Relaxed structures from a DFT study of Te on C's site at the intrinsic stacking fault on (111) in C (Fd-3m)

They can include metastable forms, forms that only their symmetry keeps from distorting, and reference structures, such as a clean host or a free molecule. Many lattices were held, and may come from another functional. Learned potentials proposed many of the starting structures, and made any amorphous part.

A periodic cell with the fault and a point defect at one site (263 C and 1 Te atoms), relaxed in r2SCAN:
264
Lattice="7.5537 -4.3611 0 0 8.7223 0 0 0 22.6721" pbc="T T T"
C 7.551 -4.359 1.509
C 3.773 -2.178 1.508
C 6.291 -2.178 1.509
C 2.514 0.002 1.508
C 5.032 0.002 1.508
C 7.55 0.002 1.508
C 1.256 2.182 1.509
C 3.774 2.183 1.509
C 6.292 2.182 1.509
C 2.515 4.363 1.509
C 5.033 4.363 1.508
C 1.256 6.543 1.509
C 5.03 -2.904 2.02
C 7.549 -2.905 2.02
C 1.255 -0.725 2.021
C 3.771 -0.724 2.019
C 6.289 -0.724 2.02
C 2.514 1.456 2.021
C 5.032 1.456 2.021
C 7.549 1.455 2.021
C 1.255 3.636 2.019
C 3.773 3.637 2.021
C 6.291 3.637 2.019
C 2.514 5.817 2.021
C 5.026 -2.902 3.555
C 7.545 -2.902 3.556
C 1.251 -0.723 3.557
C 3.768 -0.721 3.554
C 6.285 -0.721 3.555
C 2.511 1.459 3.557
C 5.029 1.459 3.557
C 7.546 1.456 3.557
C 1.252 3.638 3.554
C 3.771 3.64 3.557
C 6.288 3.639 3.554
C 2.511 5.818 3.557
C 6.284 -3.629 4.065
C 5.022 -1.446 4.065
C 7.543 -1.447 4.065
C 1.251 0.732 4.068
C 3.77 0.732 4.068
C 6.286 0.732 4.071
C 2.511 2.914 4.067
C 5.03 2.914 4.067
C 7.545 2.91 4.067
C 1.251 5.09 4.067
C 3.768 5.093 4.071
C 2.51 7.272 4.068
C 6.278 -3.625 5.598
C 5.017 -1.442 5.599
C 7.538 -1.443 5.598
C 1.247 0.734 5.603
C 3.768 0.735 5.604
C 6.283 0.733 5.611
C 2.509 2.917 5.602
C 5.029 2.916 5.603
C 7.541 2.91 5.602
C 1.248 5.09 5.603
C 3.766 5.096 5.611
C 2.507 7.272 5.604
C 3.762 -2.172 6.123
C 6.267 -2.164 6.099
C 2.509 0.005 6.114
C 5.021 0.009 6.123
C 7.541 0.006 6.12
C 1.245 2.194 6.106
C 3.774 2.193 6.109
C 6.284 2.187 6.122
C 2.508 4.368 6.122
C 5.025 4.37 6.12
C 7.535 4.367 6.106
C 1.247 6.538 6.109
C 6.256 -2.158 7.622
C 2.509 0.006 7.646
C 1.239 2.201 7.632
C 3.778 2.199 7.639
C 7.527 4.369 7.632
C 1.244 6.533 7.639
C 5.019 0.012 7.67
C 7.539 0.007 7.664
C 6.283 2.186 7.665
C 2.507 4.369 7.665
C 5.023 4.372 7.664
C 3.759 6.551 7.67
C 7.492 -2.871 8.103
C 2.526 1.482 8.123
C 1.239 7.975 8.123
C 5.017 -2.895 8.173
C 3.76 -0.717 8.192
C 6.275 -0.716 8.173
C 5.024 1.465 8.18
C 7.542 1.455 8.176
C 1.247 3.643 8.176
C 3.77 3.645 8.176
C 6.282 3.641 8.175
C 2.503 5.82 8.18
C 7.484 -2.867 9.609
C 2.51 1.486 9.63
C 1.227 7.986 9.63
C 5.019 -2.897 9.723
C 6.278 -0.716 9.723
C 5.026 1.467 9.728
C 7.545 1.451 9.724
C 1.251 3.643 9.728
C 3.775 3.644 9.725
C 6.284 3.638 9.728
C 2.502 5.817 9.728
C 3.76 -0.716 9.754
C 1.169 0.779 9.842
C 6.277 -3.623 10.23
C 7.536 -1.443 10.23
C 6.284 0.728 10.248
C 2.521 2.921 10.239
C 7.543 2.899 10.239
C 3.771 5.098 10.248
C 2.497 -1.439 10.269
C 5.023 -1.446 10.257
C 3.754 0.739 10.269
C 5.036 2.915 10.252
C 1.253 5.085 10.252
Te 1.487 0.597 11.728
C 5.035 -1.452 11.832
C 7.536 -1.44 11.822
C 6.309 0.696 11.823
C 7.527 2.799 11.849
C 5.07 2.917 11.829
C 2.6 2.986 11.85
C 1.269 5.055 11.829
C 3.811 5.092 11.823
C 6.275 5.098 11.822
C 3.882 0.777 11.867
C 2.528 7.153 11.867
C 5.028 -2.9 12.347
C 6.285 -0.723 12.347
C 7.535 1.376 12.348
C 3.836 3.691 12.348
C 7.426 -2.833 12.405
C 3.779 -0.727 12.376
C 5.124 1.462 12.366
C 1.277 3.626 12.357
C 6.312 3.624 12.357
C 2.555 5.735 12.366
C 2.872 1.702 12.537
C 1.221 7.569 12.535
C 5.045 -2.909 13.925
C 7.546 -2.902 13.946
C 3.785 -0.731 13.939
C 6.301 -0.733 13.925
C 5.078 1.45 13.934
C 1.274 3.624 13.931
C 6.312 3.627 13.931
C 3.808 3.651 13.932
C 0.002 5.78 13.932
C 2.543 5.781 13.934
C 2.612 1.509 13.98
C 1.259 7.889 13.98
C 5.048 -1.46 14.447
C 1.281 0.714 14.432
C 5.058 2.905 14.447
C 1.273 5.071 14.448
C 3.819 0.724 14.477
C 6.312 0.709 14.457
C 0.009 2.905 14.453
C 2.549 2.932 14.48
C 7.549 2.87 14.479
C 3.802 5.083 14.457
C 6.302 5.082 14.453
C 2.542 7.235 14.476
C 5.049 -1.461 15.989
C 1.275 0.718 15.976
C 3.801 0.718 16
C 6.308 0.714 15.995
C 0.012 2.903 15.989
C 2.535 2.917 16.002
C 5.05 2.902 15.99
C 1.271 5.079 15.99
C 3.795 5.083 15.995
C 6.305 5.081 15.989
C 0 7.25 16.002
C 2.538 7.252 16
C 3.794 -2.189 16.51
C 6.307 -2.187 16.5
C 2.534 -0.009 16.498
C 5.052 -0.009 16.51
C 1.272 2.176 16.496
C 3.792 2.178 16.506
C 6.302 2.169 16.511
C 0.013 4.354 16.505
C 2.532 4.361 16.511
C 5.049 4.354 16.505
C 1.269 6.53 16.506
C 0.011 8.714 16.496
C 3.789 -2.186 18.043
C 6.304 -2.186 18.038
C 0.01 -0.005 18.035
C 2.527 -0.005 18.037
C 5.047 -0.007 18.043
C 1.268 2.175 18.035
C 3.787 2.177 18.041
C 6.301 2.173 18.043
C 0.01 4.355 18.041
C 2.528 4.36 18.043
C 5.046 4.356 18.041
C 1.267 6.535 18.041
C 1.267 -0.732 18.548
C 0.009 1.449 18.548
C 2.526 1.449 18.548
C 5.046 -2.912 18.553
C 3.786 -0.732 18.552
C 6.304 -0.732 18.553
C 5.043 1.448 18.555
C 1.268 3.63 18.551
C 3.786 3.631 18.553
C 6.303 3.629 18.551
C 0.007 5.809 18.553
C 2.527 5.811 18.555
C 5.042 -2.91 20.087
C 1.263 -0.729 20.085
C 3.781 -0.729 20.087
C 6.3 -0.73 20.088
C 0.005 1.451 20.085
C 2.522 1.451 20.085
C 5.04 1.451 20.088
C 1.264 3.631 20.087
C 3.782 3.632 20.088
C 6.3 3.632 20.087
C 0.005 5.812 20.088
C 2.523 5.813 20.088
C 6.299 -3.637 20.598
C 2.521 -1.455 20.598
C 5.04 -1.456 20.598
C 1.263 0.725 20.597
C 3.78 0.725 20.598
C 6.298 0.724 20.599
C 0.004 2.905 20.598
C 2.522 2.905 20.598
C 5.04 2.905 20.598
C 1.263 5.086 20.598
C 3.781 5.086 20.599
C 0.004 7.266 20.598
C 6.296 -3.635 22.134
C 2.518 -1.454 22.134
C 5.036 -1.454 22.134
C 1.26 0.726 22.133
C 3.777 0.727 22.134
C 6.295 0.726 22.134
C 0.001 2.907 22.134
C 2.519 2.907 22.134
C 5.037 2.907 22.134
C 1.26 5.087 22.134
C 3.778 5.088 22.134
C 0.001 7.268 22.134
C 3.776 -2.18 22.645
C 6.294 -2.18 22.645
C 0 0 22.645
C 2.517 0 22.645
C 5.035 0 22.645
C 1.259 2.18 22.645
C 3.777 2.181 22.645
C 6.295 2.18 22.645
C 0 4.361 22.645
C 2.518 4.361 22.645
C 5.036 4.361 22.645
C 1.259 6.542 22.645

A periodic cell with the fault and a point defect at one site (263 C and 1 Te atoms), relaxed in r2SCAN:
264
Lattice="7.5537 -4.3611 0 0 8.7223 0 0 0 22.6721" pbc="T T T"
C 6.291 -2.183 1.506
C 2.514 -0.002 1.504
C 5.032 -0.002 1.505
C 7.55 -0.003 1.505
C 1.255 2.177 1.504
C 3.773 2.178 1.506
C 6.291 2.178 1.505
C 2.515 4.358 1.505
C 5.032 4.358 1.505
C 7.55 4.358 1.505
C 1.255 6.539 1.506
C 3.773 6.539 1.505
C 7.549 -2.911 2.017
C 3.771 -0.729 2.014
C 6.29 -0.73 2.016
C 2.513 1.45 2.017
C 5.031 1.451 2.017
C 7.549 1.45 2.017
C 1.255 3.629 2.014
C 3.773 3.631 2.017
C 6.29 3.631 2.016
C 2.514 5.811 2.016
C 5.031 5.811 2.017
C 1.254 7.993 2.017
C 3.766 -0.73 3.547
C 1.251 3.626 3.547
C 7.545 -2.913 3.554
C 6.285 -0.731 3.551
C 2.51 1.448 3.554
C 5.028 1.449 3.553
C 7.545 1.447 3.552
C 3.769 3.629 3.553
C 6.287 3.629 3.552
C 2.51 5.808 3.551
C 5.026 5.81 3.552
C 1.25 7.99 3.554
C 5.02 -1.455 4.057
C 7.544 -1.46 4.061
C 1.25 0.721 4.068
C 3.767 0.722 4.063
C 6.285 0.721 4.065
C 2.509 2.901 4.063
C 5.029 2.903 4.065
C 7.544 2.901 4.064
C 1.25 5.074 4.057
C 3.768 5.082 4.065
C 6.285 5.082 4.064
C 2.508 7.263 4.061
C 5.012 -1.454 5.586
C 7.536 -1.46 5.595
C 1.247 0.72 5.609
C 3.765 0.721 5.6
C 6.281 0.719 5.602
C 2.508 2.899 5.6
C 5.027 2.902 5.601
C 7.541 2.895 5.6
C 1.247 5.066 5.586
C 3.764 5.08 5.602
C 6.278 5.082 5.6
C 2.504 7.256 5.595
C 6.259 -2.175 6.087
C 2.508 -0.01 6.115
C 5.019 -0.003 6.112
C 7.539 -0.014 6.108
C 1.246 2.176 6.115
C 3.77 2.176 6.109
C 6.283 2.172 6.117
C 2.507 4.347 6.112
C 5.023 4.354 6.117
C 7.541 4.353 6.119
C 1.246 6.507 6.087
C 3.758 6.535 6.108
C 6.24 -2.165 7.601
C 7.533 -0.013 7.649
C 3.772 2.178 7.642
C 1.246 6.486 7.601
C 3.755 6.53 7.649
C 2.514 -0.023 7.654
C 5.016 0.002 7.654
C 1.237 2.188 7.654
C 6.282 2.169 7.659
C 2.511 4.343 7.655
C 7.533 4.349 7.659
C 5.02 4.356 7.659
C 7.478 -2.853 8.109
C 1.268 7.902 8.109
C 3.766 -0.736 8.175
C 6.262 -0.716 8.162
C 7.536 1.421 8.16
C 2.521 1.455 8.157
C 5.023 1.451 8.175
C 1.246 3.629 8.175
C 3.768 3.624 8.175
C 6.281 3.626 8.174
C 2.511 5.781 8.162
C 4.999 5.815 8.16
C 7.252 -2.661 9.555
C 1.322 7.61 9.555
C 3.77 -0.736 9.726
C 6.24 -0.676 9.73
C 7.527 1.379 9.711
C 2.641 1.525 9.678
C 5.043 1.461 9.732
C 1.247 3.632 9.726
C 3.787 3.637 9.732
C 6.293 3.633 9.712
C 2.535 5.742 9.73
C 4.958 5.829 9.711
C 5.01 -1.445 10.249
C 7.482 -1.369 10.228
C 6.268 0.731 10.246
C 7.55 2.802 10.214
C 5.036 2.907 10.248
C 1.254 5.061 10.249
C 3.767 5.062 10.246
C 6.202 5.137 10.215
C 2.556 7.164 10.227
C 3.798 0.737 10.254
C 2.538 2.921 10.254
Te 1.014 0.585 10.368
C 6.328 -3.621 11.807
C 2.537 -1.459 11.842
C 5.043 -1.446 11.827
C 3.801 0.74 11.849
C 6.307 0.737 11.825
C 0.005 2.926 11.842
C 2.541 2.921 11.849
C 5.052 2.917 11.821
C 1.269 5.091 11.827
C 3.792 5.093 11.825
C 0.028 7.29 11.806
C 1.366 0.789 12.213
C 6.317 3.647 12.326
C 5.047 -2.893 12.355
C 3.796 -0.721 12.357
C 6.303 -0.714 12.356
C 5.06 1.462 12.355
C 1.273 3.648 12.357
C 3.797 3.651 12.355
C 0.018 5.817 12.355
C 2.533 5.816 12.355
C 1.3 -0.729 12.455
C 0.019 1.49 12.455
C 2.599 1.5 12.474
C 5.047 -2.894 13.923
C 3.791 -0.717 13.931
C 6.305 -0.714 13.927
C 5.061 1.466 13.927
C 1.275 3.642 13.931
C 6.318 3.648 13.915
C 3.8 3.65 13.927
C 0.017 5.818 13.923
C 2.535 5.817 13.927
C 7.552 -2.879 13.986
C 2.582 1.49 14.006
C 1.283 7.98 13.986
C 5.049 -1.443 14.444
C 6.313 0.737 14.443
C 5.059 2.921 14.438
C 1.275 5.094 14.445
C 3.795 5.099 14.443
C 6.303 -3.624 14.456
C 2.541 -1.455 14.466
C 1.283 0.741 14.494
C 3.812 0.739 14.474
C 0.011 2.928 14.466
C 2.546 2.932 14.474
C 0.013 7.27 14.456
C 6.303 -3.629 15.991
C 2.538 -1.451 15.996
C 5.05 -1.446 15.986
C 1.275 0.736 16.01
C 3.802 0.731 16
C 6.31 0.735 15.986
C 0.012 2.924 15.996
C 2.534 2.927 16
C 5.052 2.917 15.983
C 1.273 5.096 15.986
C 3.791 5.096 15.986
C 0.008 7.273 15.991
C 3.793 -2.175 16.503
C 6.306 -2.173 16.5
C 0.01 0.006 16.506
C 2.536 0.005 16.509
C 5.054 0.006 16.506
C 1.273 2.194 16.509
C 3.794 2.19 16.503
C 6.306 2.187 16.501
C 0.013 4.372 16.503
C 2.532 4.374 16.506
C 5.047 4.368 16.501
C 1.272 6.548 16.5
C 3.789 -2.176 18.039
C 6.304 -2.175 18.037
C 0.008 0.004 18.039
C 2.531 0.004 18.041
C 5.049 0.004 18.04
C 1.269 2.189 18.041
C 3.789 2.187 18.038
C 6.303 2.185 18.037
C 0.01 4.369 18.039
C 2.528 4.37 18.04
C 5.044 4.366 18.037
C 1.268 6.547 18.037
C 5.045 -2.903 18.55
C 1.268 -0.723 18.549
C 0.008 1.459 18.549
C 2.528 1.459 18.55
C 6.302 3.638 18.55
C 0.009 5.82 18.55
C 3.788 -0.723 18.551
C 6.305 -0.722 18.55
C 5.045 1.458 18.55
C 1.268 3.641 18.551
C 3.786 3.64 18.55
C 2.527 5.821 18.55
C 5.042 -2.905 20.085
C 1.264 -0.725 20.084
C 3.783 -0.725 20.085
C 6.301 -0.725 20.085
C 0.005 1.456 20.085
C 2.524 1.457 20.085
C 5.041 1.456 20.085
C 1.265 3.638 20.086
C 3.782 3.637 20.085
C 6.3 3.636 20.085
C 0.005 5.818 20.085
C 2.523 5.818 20.085
C 6.299 -3.633 20.596
C 2.523 -1.452 20.596
C 5.041 -1.452 20.596
C 1.263 0.729 20.595
C 3.782 0.729 20.596
C 6.299 0.729 20.596
C 0.005 2.91 20.596
C 2.522 2.91 20.596
C 5.04 2.909 20.596
C 1.263 5.091 20.596
C 3.781 5.09 20.596
C 0.004 7.271 20.596
C 6.296 -3.635 22.131
C 2.519 -1.454 22.131
C 5.037 -1.454 22.131
C 1.26 0.727 22.13
C 3.778 0.727 22.131
C 6.296 0.727 22.131
C 0.001 2.907 22.131
C 2.519 2.907 22.131
C 5.037 2.907 22.131
C 1.26 5.088 22.131
C 3.778 5.088 22.131
C 0.001 7.268 22.131
C 3.777 -2.181 22.642
C 6.295 -2.182 22.643
C 2.517 0 22.642
C 5.036 -0.001 22.642
C 1.259 2.179 22.641
C 3.777 2.18 22.643
C 6.295 2.18 22.642
C 0 4.36 22.642
C 2.518 4.36 22.642
C 5.036 4.36 22.642
C 1.259 6.541 22.642
C 0 8.721 22.642

A periodic cell with the fault and a point defect at one site (263 C and 1 Te atoms), relaxed in r2SCAN:
264
Lattice="7.5537 -4.3611 0 0 8.7223 0 0 0 22.6721" pbc="T T T"
C 6.296 -2.182 1.511
C 0.001 -0.001 1.51
C 2.518 -0.001 1.51
C 5.036 -0.001 1.51
C 1.26 2.178 1.51
C 3.777 2.179 1.511
C 6.296 2.179 1.51
C 0.001 4.359 1.51
C 2.519 4.359 1.51
C 5.037 4.36 1.51
C 1.26 6.54 1.511
C 3.777 6.54 1.51
C 1.26 -0.728 2.024
C 3.776 -0.728 2.021
C 6.295 -0.728 2.023
C 0.001 1.452 2.024
C 2.518 1.452 2.024
C 5.037 1.452 2.023
C 1.26 3.631 2.021
C 3.778 3.633 2.023
C 6.297 3.633 2.021
C 0.001 5.813 2.023
C 2.519 5.813 2.023
C 5.036 5.813 2.023
C 5.036 -2.908 3.561
C 1.259 -0.728 3.564
C 3.775 -0.727 3.559
C 6.294 -0.728 3.561
C 0.001 1.452 3.564
C 2.518 1.452 3.564
C 5.037 1.453 3.561
C 1.26 3.63 3.559
C 3.779 3.633 3.561
C 6.298 3.634 3.559
C 0.001 5.812 3.561
C 2.518 5.812 3.561
C 6.296 -3.635 4.075
C 5.03 -1.452 4.069
C 1.26 0.726 4.081
C 3.777 0.726 4.075
C 6.295 0.726 4.075
C 0 2.905 4.075
C 2.518 2.905 4.075
C 5.042 2.909 4.069
C 1.26 5.08 4.069
C 3.777 5.087 4.075
C 0.001 7.267 4.075
C 2.518 7.268 4.075
C 6.294 -3.632 5.615
C 7.55 -1.456 5.615
C 5.026 -1.449 5.603
C 1.259 0.726 5.627
C 3.779 0.729 5.615
C 6.295 0.726 5.614
C 2.522 2.905 5.615
C 5.047 2.912 5.603
C 1.26 5.075 5.603
C 3.777 5.087 5.614
C 0.003 7.264 5.615
C 2.516 7.264 5.615
C 6.275 -2.17 6.111
C 2.519 -0.002 6.136
C 5.032 0.003 6.126
C 7.552 -0.007 6.126
C 1.259 2.18 6.136
C 3.798 2.191 6.111
C 6.301 2.18 6.126
C 2.521 4.354 6.126
C 5.04 4.365 6.126
C 1.26 6.517 6.111
C 3.771 6.541 6.126
C 0 8.721 6.136
C 6.242 -2.151 7.631
C 3.83 2.21 7.632
C 1.26 6.479 7.632
C 2.527 -0.006 7.691
C 5.032 0.011 7.669
C 7.546 -0.011 7.669
C 1.259 2.189 7.691
C 6.308 2.177 7.669
C 2.527 4.351 7.669
C 5.04 4.372 7.669
C 7.546 4.355 7.691
C 3.765 6.538 7.669
C 7.476 -2.863 8.16
C 3.776 -0.727 8.192
C 6.272 -0.713 8.179
C 2.596 1.498 8.16
C 5.061 1.465 8.179
C 1.26 3.632 8.192
C 3.801 3.648 8.179
C 6.296 3.634 8.192
C -0.001 5.786 8.179
C 2.52 5.786 8.179
C 5.012 5.827 8.178
C 1.26 7.904 8.16
C 7.182 -2.693 9.684
C 3.768 -0.722 9.733
C 6.246 -0.676 9.738
C 7.534 1.384 9.738
C 5.106 1.47 9.738
C 2.89 1.667 9.684
C 1.26 3.622 9.733
C 6.305 3.639 9.733
C 3.827 3.685 9.738
C 2.539 5.745 9.738
C 4.967 5.831 9.737
C 1.26 7.565 9.684
Te 1.259 0.726 10.022
C 5.006 -1.437 10.257
C 7.463 -1.381 10.262
C 6.295 0.726 10.255
C 3.887 0.769 10.262
C 7.537 2.79 10.262
C 5.067 2.924 10.257
C 2.61 2.98 10.262
C 1.26 5.052 10.257
C 3.777 5.087 10.255
C 6.186 5.13 10.262
C 2.537 7.151 10.262
C 5.029 -1.45 11.828
C 7.535 -1.442 11.833
C 3.797 0.737 11.833
C 6.295 0.726 11.83
C 2.537 2.919 11.833
C 5.044 2.911 11.828
C 1.259 5.079 11.828
C 3.777 5.087 11.83
C 6.275 5.098 11.833
C 0 7.246 11.833
C 2.52 7.246 11.833
C 1.26 0.726 12.003
C 3.778 -0.728 12.347
C 1.259 3.634 12.347
C 6.295 3.634 12.347
C 5.028 -2.903 12.359
C 7.534 -2.896 12.385
C 6.287 -0.722 12.359
C 2.539 1.465 12.385
C 5.045 1.458 12.359
C 3.786 3.639 12.359
C 0.001 5.804 12.359
C 2.518 5.804 12.359
C 1.26 7.971 12.385
C 5.031 -2.905 13.922
C 7.539 -2.899 13.94
C 3.775 -0.726 13.917
C 6.29 -0.724 13.922
C 2.534 1.462 13.94
C 5.042 1.456 13.922
C 1.259 3.631 13.918
C 3.783 3.637 13.922
C 6.298 3.635 13.917
C 0.001 5.808 13.922
C 2.518 5.808 13.922
C 1.26 7.977 13.94
C 5.033 -1.452 14.438
C 7.55 -1.45 14.443
C 1.26 0.726 14.446
C 3.783 0.728 14.443
C 6.295 0.726 14.44
C 2.522 2.911 14.444
C 5.04 2.909 14.438
C 7.553 2.901 14.443
C 1.26 5.084 14.439
C 3.777 5.087 14.44
C 6.29 5.089 14.444
C 2.521 7.262 14.444
C 5.035 -1.454 15.978
C 1.259 0.726 15.98
C 3.78 0.726 15.98
C 6.295 0.726 15.979
C 0 2.91 15.98
C 2.519 2.91 15.98
C 5.038 2.907 15.978
C 7.552 2.905 15.98
C 1.259 5.086 15.978
C 3.777 5.087 15.979
C 6.292 5.087 15.98
C 2.521 7.266 15.98
C 3.778 -2.182 16.493
C 6.294 -2.181 16.491
C 2.52 -0.001 16.491
C 5.037 -0.001 16.493
C 1.26 2.181 16.491
C 3.778 2.181 16.491
C 6.295 2.179 16.493
C 0 4.361 16.493
C 2.519 4.361 16.493
C 5.036 4.36 16.493
C 1.259 6.54 16.491
C -0.001 8.721 16.492
C 3.778 -2.182 18.03
C 6.295 -2.181 18.03
C 2.519 -0.001 18.03
C 5.037 -0.001 18.03
C 1.26 2.18 18.03
C 3.778 2.18 18.029
C 6.295 2.179 18.03
C 0.001 4.361 18.03
C 2.518 4.361 18.031
C 5.036 4.36 18.03
C 1.26 6.54 18.03
C 0 8.721 18.03
C 5.037 -2.909 18.543
C 1.26 -0.728 18.542
C 3.778 -0.728 18.543
C 6.295 -0.728 18.543
C 0.001 1.453 18.542
C 2.519 1.453 18.542
C 5.036 1.453 18.543
C 1.26 3.634 18.543
C 3.777 3.633 18.543
C 6.295 3.633 18.543
C 0.001 5.814 18.543
C 2.519 5.814 18.543
C 3.778 -0.728 20.081
C 6.296 -0.728 20.081
C 0.001 1.452 20.08
C 2.519 1.452 20.08
C 5.037 1.452 20.081
C 1.26 3.633 20.081
C 3.778 3.633 20.081
C 6.296 3.633 20.081
C 0.001 5.813 20.081
C 2.519 5.813 20.081
C 5.037 5.813 20.081
C 1.26 7.994 20.08
C 5.037 -1.455 20.593
C 1.26 0.725 20.592
C 3.778 0.725 20.593
C 6.296 0.725 20.593
C 0.001 2.906 20.593
C 2.519 2.906 20.593
C 5.037 2.906 20.593
C 1.26 5.087 20.593
C 3.778 5.086 20.593
C 6.296 5.086 20.593
C 0.001 7.267 20.593
C 2.519 7.267 20.593
C 5.037 -1.455 22.131
C 1.26 0.725 22.13
C 3.777 0.725 22.131
C 6.295 0.725 22.131
C 0.001 2.906 22.131
C 2.519 2.906 22.131
C 5.037 2.906 22.132
C 1.26 5.086 22.131
C 3.778 5.086 22.131
C 6.296 5.086 22.131
C 0.001 7.267 22.131
C 2.519 7.267 22.131
C 6.296 -2.182 22.644
C 0.001 -0.001 22.643
C 2.518 -0.001 22.643
C 5.036 -0.002 22.644
C 1.26 2.179 22.644
C 3.777 2.179 22.644
C 6.296 2.179 22.644
C 0.001 4.359 22.644
C 2.519 4.359 22.644
C 5.037 4.36 22.644
C 1.26 6.54 22.644
C 3.777 6.54 22.644
